At the r²SCAN level, Zn2CuTi in P4/mmm, tetragonal shows a total magnetic moment per atom of 0.00 μB/atom.